First-principles data

[HSE06 on r2SCAN+rVV10 geometries] freestanding Hf0.5Zr0.5O2 membrane with (101) faces and 6 cation layers, derived from the polar oIII polymorph (Pca2_1), polar axis c, Hf and Zr in alternate planes, 1×2 cell, with 1 × (O²⁻ added on the positive face and O²⁻ taken off on the negative face) per 74 Å² cell (remark: not checked against measurements): surface formation energy (mean of both faces) = 1.7 J m-2, ΔE_tot w.r.t. the bulk P21/c phase = 702.0 meV per cation, bulk energy of the parent phase with respect to monoclinic P21/c bulk = 66.5 meV per cation, surface charge-pair formation energy E_f with respect to the clean film (per pair, negative when favoured) = -0.388 eV, ΔE_vac (P+ surface minus P− surface) = 0.65 eV, ionisation energy minus that of the adsorbate-free film (taken from the bulk valence band edge, mean of both sides) = -0.21 eV
[r²SCAN] amorphous multicomponent oxide with In, Ga and Zn cations in a mole ratio of 4:1:1, In atom (bonded to 6 O; 3.28 Å from the defect) at an O vacancy holding one H (charge -1; as H on metal; the missing O was bonded to 2 In and 1 Ga; nearest metals In at 1.7 Å, In at 1.8 Å, In at 2.1 Å, In at 3.0 Å and In at 3.6 Å) (remark: not checked against measurements; a learned potential made the glass; it may ionize in a larger cell; metals trap two of the electrons, and in HSE06 such forms are almost never as stable as charge +1; without the cell's charged background, about 0.2 eV higher per unit of positive charge; with the core hole its sign may differ): initial-state chemical shift of the In 1s binding energy from its mean in the defect-free film = -0.28 eV, initial-state In 1s core-level shift (CLS) from the same atom's binding energy in the pristine structure = 0.09 eV
[LC-ωPBE-D3(BJ)/SMD//B3LYP-D4] the aqueous cleavage of the Si-Ge bond of SiH2(OH)-GeH3 (a cluster model of SiGe) by F⁻, 3 further explicit waters, etchant at 1 mol/L, associative path (remark: this method missed its lab check; rough, as its top isn't a saddle; ωB97M-V's barriers for Ge and SiGe are far above those from measured etch rates): overall free-energy barrier ΔG‡ (25 °C, largest climb from the reactants or any earlier minimum) = 59.1 kJ mol⁻¹, log10 of the reaction rate per bond in 1/s from the Eyring equation at 25 °C with 1 M etchant = 2.4
[DD-PBE0 on HSE06 geometries] sapphire (alumina), complex formed by a carbon-for-aluminum substitution and hydrogen in an interstitial position (C_Al–H_i), charge +1, spin 1/2, about C1 symmetry, nucleus: Al with 6 O at 1.82 to 2.22 Å, 3.23 Å from the atom with the most spin (remark: this charge is never the stable one): aluminum-27 nuclear quadrupole coupling eQV_zz/h = 5.57 MHz, N↑ − N↓ in the atom's Voronoi cell = 0.006 electrons
[r2SCAN+rVV10] one Mn atom on free-standing monolayer h-BN with a single B vacancy, at 6% biaxial tension (remark: not checked against measurements): ΔE‡ for passage through the sheet, relative to the landing site = 0.01 eV
[r2SCAN+rVV10//rev-vdW-DF2] reaction Al(C2H5)* → Al* + C2H5* on Al-terminated γ-TiAl(110) (remark: this method puts whole depositions too far uphill; the slab's lower magnetic state isn't used): reaction energy with each species adsorbed separately = 1.23 eV
[rev-vdW-DF2 on r2SCAN+rVV10 geometries] densified amorphous SiO2 network, one H2 molecule (remark: not checked against measurements; the glass is a bond-switching model): median activation energy of permeability for 5 model cells (peak of the lowest-barrier path across the glass, gas-phase reference) = 0.78 eV, energy barrier for diffusion along the easiest path through the glass (highest point minus lowest-energy site, median of 5 supercells) = 0.85 eV
[r2SCAN+rVV10 + transition-state theory with a kT/h prefactor] (Si2Ga)≡N• dangling bond near the Si3N4/polar GaN interfaces, 1.5 Å into the amorphous Si3N4 from interface 1, the Ga face, (0001), of GaN against Si3N4, total charge 0, reaction: N-H + H′2 → N-H′ + HH′ (remark: one path at one site in one model; not checked against measurements): log10 k_f (k_f in s⁻¹, ZPE-corrected) at 125 °C = -4.1, log10 k_f (k_f in s⁻¹, ZPE-corrected) at 400 °C = 3.1, log10 of the ZPE-corrected reverse rate constant in s⁻¹ at 125 °C = -4.1, log10 of the ZPE-corrected reverse rate constant in s⁻¹ at 400 °C = 3.1
[detailed balance with unit sticking on rev-vdW-DF2] CpH adsorbed on Ru/Si-terminated CsCl-type RuSi(110) (remark: this method missed its lab check on binding energies): log10(k_d/s⁻¹) for desorption at 200 °C = 3.9, log10(k_d/s⁻¹) for desorption at 300 °C = 6.3, log10(k_d/s⁻¹) for desorption at 400 °C = 8.0
[PBE0-D3(BJ)//ωB97X-D3(BJ)] the gas-phase reaction HfCpCl3 + Si(OOH)(OSiH3)3 → Hf(OOSi(OSiH3)3)CpCl2 + HCl, second reactant: a molecular model of a hydroperoxide; surface modeled: silica (remark: not checked against measurements; the saddle lies below the separated products; another of the model's groups binds in the highest saddle, which may lie too low): ΔH‡(298 K) relative to separated reactants on the singlet surface = -17.5 kJ mol⁻¹
[optB88-vdW//PBE0-D3(BJ)] gas-phase reaction cyclo[CH2CH2CH2CHCH] → CpH + H2 (remark: the same calculation in ωB97M-V missed its lab check on main-group barriers): enthalpy barrier at 298 K for one step = 210.5 kJ mol⁻¹
[r2SCAN-D4//PBE0-D3(BJ)] gas-phase reaction Co(iPr-amd)2 + NH3 → Co(NH2)(iPr-amd) + HiPr-amd, iPr-amd: N,N'-diisopropylacetamidinato (remark: not checked against measurements; the saddle lies below the separated products; the reactants first form a complex; the barrier from the reactants' complex may be much higher): enthalpy of activation, ΔH‡, at T = 298 K for a single step, with separated reactants as the zero of enthalpy = -23.6 kJ mol⁻¹
[r2SCAN on r2SCAN+rVV10 geometries] pristine W(110), surface W atom (bonded to H and 10 W, and to C of the adsorbate; level with the adsorbate-free surface's top heavy atom; one of 2 alike) beside reacted ZnEt2 (split into C2H5Zn (on W) and C2H5 (on W)), coverage 0.88 per nm² (remark: other products may be lower): atoms-in-molecules (AIM) charge on W in the ground state = 0.11 e, Bader charge on W in the core-hole state, including the charge of the hole = -0.47 e
[r2SCAN on r2SCAN+rVV10 geometries] Si42C10O64 model of amorphous silicon oxycarbide containing 9 at.% carbon and no hydrogen, one Kr atom, at one cell's lowest site, centred 3.49 Å from the nearest atom of the undisturbed glass, closest contact Kr to O 3.49 Å (remark: not checked against measurements; the glass is a bond-switching model): insertion energy (from the gas phase, negative when bound) = -0.09 eV
[HISS + transition-state theory with r2SCAN prefactors] interstitial hydrogen in amorphous In2O3, 180-atom sample no. 7 (remark: a learned potential made the glass; the activation energy is too high, to judge by measurements): Arrhenius E_a of defect diffusivity D, charge +1, 100–400 °C = 1.22 eV, log10 of the pre-exponential factor of the diffusion coefficient in cm²/s, q = +1, from 100 to 400 °C = -1.7
[r²SCAN] tantalum disilicide (TaSi2) (space group P6222, no. 180), O substituting for Ta in an off-center position: point-defect relaxation volume from a 243-site supercell calculation = 0.1 Å3, shortest defect–Si distance = 1.75 angstrom, displacement of the O defect atom from its site center = 1.35 angstrom, QTAIM charge of the O defect atom = -1.76 e
[rev-vdW-DF2] the reaction RhF6* + B* → RhF5* + BF* on Rh(111) (remark: this method puts whole depositions too far uphill): reaction energy with each species adsorbed separately = -3.22 eV
[PBE0-D3(BJ)/SMD//B3LYP-D4] the aqueous cleavage of the Al-O bond of Al(OH)2(H2O)-OAl(OH)2(H2O) (a cluster model of Al2O3) by HO2⁻ (keeping its O-O bond), 3 further explicit waters, etchant at 1 mol/L, a path on which the metal first binds the new group (remark: this method missed its lab check; the change with temperature is unreliable; the metal has fewer neighbors than in many solids, so may react far more easily than its film; the metal may hold too few waters; ωB97M-V's barriers on metals are below measured ones; forms with a further bridge, which can be much lower, were left out): log10 of the reaction rate per bond in 1/s from the Eyring equation at 80 °C with 1 M etchant = 4.7
[transition-state theory on r2SCAN+rVV10] amorphous Si28B6P4O75 (BPSG, 3 B : 2 P : 14 Si), reaction B-O + H2 → B-H + H-O of one molecule with one B-O bond, at one 1.35 Å bond picked as typical, with the attacked B bonded to 3 O, and the leaving O to 1 B and 1 Si at an angle of 149° to the bond (remark: not checked against measurements; the glass is a bond-switching model; the attacked bond doesn't fully break; no tunnelling or back reaction): log10 prefactor (s⁻¹, incl. ZPE term, 900 °C) = 10.8
[r²SCAN] O_i in a-In-Ga-O (In:Ga = 1:2), at a site where it rests at charge 0 as a peroxide ion, with O bonded to Ga at 1.83 Å, In at 2.26 Å, and O bonded to In at 2.14 Å, In at 2.45 Å (remark: a learned potential made the glass; not checked against measurements, and a related check on crystals missed; one site in one model; includes a lasting rearrangement of the glass): (0/2-) thermodynamic transition level above the valence band edge = 0.67 eV
[r2SCAN+rVV10//rev-vdW-DF2] CH on N-precovered Ru(0001) (3.9 N/nm²), 1.02 nm² cell (remark: the same calculation in rev-vdW-DF2 missed its lab check on clean surfaces; the search may have missed a lower arrangement of the layer): E_f (vs. CH4(g), H2(g)) = 1.08 eV, change in adsorption energy relative to the clean surface (positive = weaker binding) = 0.64 eV
[HSE06 ΔSCF on r2SCAN geometries] amorphous In-Ga-Zn oxide (In:Ga:Zn = 5:1:6), Ga atom (neighbours O at 1.83, 1.89 and 1.89 Å; H at 1.62 Å; nearest metal Zn at 3.13 Å; 1.62 Å from the defect) at an O vacancy holding one H (charge -1; as H on metal; the missing O was bonded to 1 In, 1 Ga and 1 Zn; nearest metals Ga at 1.8 Å, Zn at 2.1 Å, In at 2.7 Å, In at 3.0 Å and Zn at 3.0 Å) (remark: not checked against measurements; a learned potential made the glass; it may ionize in a larger cell; metals trap two of the electrons, and in HSE06 such forms are almost never as stable as charge +1; includes a lasting rearrangement of the glass; without the cell's charged background, about 0.2 eV higher per unit of positive charge): Ga 2p XPS binding energy shift vs. the mean over Ga atoms in the defect-free film = 0.56 eV
[PBEsol + Boltzmann transport] Os2Al3 (space group I4/mmm) (remark: the same calculation in r2SCAN missed its lab check): phonon-limited electron mean free path at 295 K along the a axis, calculated as ρλ divided by the phonon-limited resistivity = 11.3 nm, electron mean free path λ along c at 295 K, from the ρλ product and the phonon-limited resistivity = 9.12 nm, current-weighted electron MFP along a at 295 K = 13.1 nm, c-axis electron mean free path at 295 K (current-weighted average) = 9.18 nm
[transition-state theory with Eckart tunneling on ωB97M-V//ωB97X-D3(BJ)] the gas-phase reaction MoH2Cp2 + SiH3OH → MoH(OSiH3)Cp2 + H2, second reactant: a molecular model of a lone silanol, in its smallest model; surface modeled: silica (remark: not checked against measurements): log10 P_rxn (per collision, T = 100 °C, high-pressure limit) = -30.3, log10 P_rxn (per collision, T = 200 °C, high-pressure limit) = -24.9, log10 P_rxn (per collision, T = 300 °C, high-pressure limit) = -21.4, log10 P_rxn (per collision, T = 400 °C, high-pressure limit) = -18.9